r²SCAN+rVV10 predicts that polar o-ZrO2 with 6.25% of the cations replaced by Ti (film orientation (111), 0% biaxial strain, Zr30Ti2O64 simulation cell, one quasi-random structure) has a mean Born dynamical charge of Ti of 5.30 e, a mean Born dynamical charge of Zr of 5.40 e and a mean Born dynamical charge of O of -2.69 e.
r²SCAN+rVV10 gives P42/nmc tetragonal Hf0.5Zr0.5O2 containing 6.25% titanium on the metal sites (in-plane cell vectors of the polar phase's (001) plane scaled by -1% biaxial strain, own orientation of lowest energy, one special quasi-random Hf15Zr15Ti2O64 cell) a mean Born dynamical charge of Ti of 5.19 e, a mean Born dynamical charge of Hf of 5.33 e, a mean Born dynamical charge of Zr of 5.41 e and a mean Born dynamical charge of O of -2.68 e.